Computed values

- CHCHCHCC* → CCHCHCC* + H* on Mo(111): rev-vdW-DF2 (remark: this method missed its lab check) activation barrier relative to the adsorbed reactant 0.69 eV